Simulation summary

| Crystal | Space group | Case | Method | Remark | Result |
|---|---|---|---|---|---|
| tetragonal Au₆In | P4/mmm | gallium dopant on an indium site (GaIn), 1 out of 4 | WC | doubtful: it includes the strain energy of another functional's geometry | ΔE_sub 0.09 eV |
| trigonal WVS₃Te | P3m1 | phosphorus dopant on a sulfur site (P_S) (site 5 of 6), 1 out of 18 | PBEsol+DMFT | - | largest persistent d-electron local moment in the paramagnet 0.663 μ_B; largest unscreened (instantaneous) d-shell local moment 1.925 μ_B |
| cubic BaSrSi | F-43m | (110) face, film 5.5 angstroms in thickness | r²SCAN+SOC | - | EA 2.09 eV |
| Mg3S2Se | Immm | (010) surface, 13.2 Å film | r²SCAN | - | E_surf 0.45 J/m² |
| tetragonal YMnCrSi₂ | I-4m2 | neutral interstitial carbon atom (Cᵢ), cell size N_atoms = 25 | r²SCAN | - | maximum host-atom displacement 0.125 Å |
| K2PbZrSe4 | P2/m | neutral K-on-Zr antisite, 32-atom cell, from the pure elements | BLYP | doubtful: it includes the strain energy of another functional's geometry | defect formation enthalpy ΔHf 3.39 eV |
| rhombohedral Ga₇P₂As₄Sb | R3m | - | r²SCAN | - | unit cell dimension a 4.010 Å; lattice constant c 68.85 Å |
| tetragonal Zr₅Fe₄Co | P4/mmm | (110) face, film 6.6 angstroms in thickness | HSE | doubtful | D(E) averaged from about 0.2 eV below to about 0.2 eV above EF 0.528 states/eV per atom; spin polarisation in the vicinity of the Fermi level -4.34 % |
| CdSnS2 | P63mc | - | HISS | - | theoretical energy band gap 1.75 eV |
| Bi2Sb4STe8 | P1 | As substituting for Bi (next to 2 S and 4 Te), 1 in 4 | OFR2 | - | theoretical maximum gap around the Fermi energy 0.364 eV; theoretical E_gap (HOMO-LUMO) 0.364 eV |
| orthorhombic Cu₃BiS₄ | Pmn2₁ | - | GGA-PBEsol | - | D(E) averaged from about 0.4 eV below to about 0.4 eV above EF 0.622 states/eV per atom; G_Hill 16.21 GPa; isotropic Young's modulus in the Voigt–Reuss–Hill (VRH) scheme 45.54 GPa; Poisson's ratio νH in the Hill approximation 0.404; longitudinal wave velocity of the polycrystalline aggregate 4.251 km/s; transverse elastic wave velocity in the polycrystal 1.703 km/s |
| cubic RhIn₂ | Fm-3m | - | PET-MAD-S 1.6 (machine-learned potential) | - | softest optical mode frequency at q = 0 (negative if unstable) 143.7 cm^-1 |
| monoclinic TiVO₃ | P2₁/m | (100) face, film 9.1 angstroms in thickness | r²SCAN | - | WF 4.74 eV |
| orthorhombic La₂Pt₃InGa₄ | C222 | tin dopant on a gallium site (SnGa) (site 1 of 3), 1 out of 12 | rMS-RPBEl | doubtful: it includes the strain energy of another functional's geometry | ΔE_sub 0.20 eV |
| orthorhombic Pd₃CuZn | Cmcm | (001) face, film 8.1 angstroms in thickness | r²SCAN+SOC | - | D(E) averaged from about 0.2 eV below to about 0.2 eV above EF 0.394 states/eV per atom |
| Sr3CaAl4O10 | P1 | - | GGA-PBEsol | - | enthalpy of formation -3.05 eV per atom |